First-principles data

Compound & Case & Theory & Remark & Nuclear quadrupole coupling constant C_Q of ¹⁷O [MHz] \\
\hline
am-InGaZnO$_{4}$ & O atom (bonded to 1 In, 1 Ga and 1 Zn at 1.84 to 2.05 Å), defect-free, quenched sample 3 & LAK on r²SCAN geometries & such values missed their lab check; a learned potential made the glass & 4.91 \\